First-principles data

With TPSS, we obtain for TaMoN in P4/nmm a formation energy per atom of -0.80 eV atom⁻¹.